Task: estimate the ωB97M-V//ωB97X-D3(BJ) result for gaseous Ti(NMe2)3(SMe) (name: tris(dimethylamido)(methanethiolato)titanium).
Answer: S 3p AO contribution to the ionized MO (vertical ionization) 66 %, N 2p AO contribution to the ionized MO (vertical ionization) 20 %, H 1s AO contribution to the ionized MO (vertical ionization) 8 % and RMS radius of the orbital vacated by vertical ionization 2.2 Å